Simulation summary

Task: estimate the DFT-r2SCAN result for SrSb3 (C2/m).
Answer: lattice constant a 13.07 Å, lattice constant b 8.755 Å, lattice constant c 5.186 Å, density 5.496 g/cm³, mean distance to the nearest neighbour 2.976 Å and β of the conventional cell 112.7 °

Task: estimate the r2SCAN+SOC result for ScRhZnAu (Pmmm).
Answer: energy of formation -0.69 eV/atom

Task: estimate the DFT-PBEsol result for La2PtPdP2 (P-6m2) (-2% biaxial strain in the (0001) plane).
Answer: density of states within about 0.2 eV of the Fermi level 0.469 states/eV per atom and mean in-plane stress, positive in tension -5.033 GPa

Task: estimate the DFT-PBEsol result for cubic Hf3N4 (I-43d) (+1.5% [110] uniaxial strain) (remark: doubtful).
Answer: static permittivity 37.8
Experiment gives Hf3N4 (amorphous) a static permittivity of 30 (film, grown by atomic layer deposition).

Task: estimate the r2SCAN+D3(BJ) result for TiAs2S6 (R3) (under biaxial strain of +1.5% in the (0001) plane).
Answer: lowest optical phonon at the zone centre (negative if imaginary) 99.96 cm⁻¹

Q: What does DFT (LDA) give for TaO2H (R3m)?
A: The volume is 9.5 Å³/atom.

Task: estimate the MN12-SX result for AlNiCu2 (Pmm2).
Answer: density of states within about 0.2 eV of the Fermi level 0.251 states/eV per atom and mean Fermi velocity 9.692 10⁵ m/s

Task: estimate the DFT-PBEsol result for HgZnSeS (Cc) (+1.2% [010] uniaxial strain).
Answer: energy relative to the unstrained cell 0.661 meV/atom and uniaxial stress, positive in tension 0.750 GPa

Q: What does PET-MAD-S 1.6+D3(BJ) (machine-learned potential) give for In2Ga6Se7S (P3m1)?
A: The energy of formation is -0.68 eV/atom.

Task: estimate the SevenNet-0 (machine-learned potential) result for BaIrAs2 (R-3m) (remark: doubtful: it relaxed to a cell whose proportions differ from the given one's by over 8%; without LO-TO splitting).
Answer: top optical phonon 173 cm-1

Q: What does PET-OMat-S (machine-learned potential) give for Fe2Co2PtNi (P4/mmm)?
A: The shear modulus (Hill average) is 50.72 GPa, the Young's modulus (Hill average) is 138.9 GPa, the elastic constant C11 is 196.7 GPa, the elastic constant C12 is 180.9 GPa, the elastic constant C13 is 157.0 GPa and the elastic constant C33 is 218.1 GPa.

Q: What does rMGGAC give for RbCsS (P4/nmm)?
A: The mean electron mass is 0.42 m_e.